Si substituting for Ru at the Σ3 (112)[1-10] symmetric tilt grain boundary in CsCl-type RuAl, 1.15 solutes per nm² of boundary / r2SCAN meta-GGA (remark: not checked against measurements) / segregation energy at the most favorable site relative to the corresponding bulk RuAl site, negative if segregating: -0.85 eV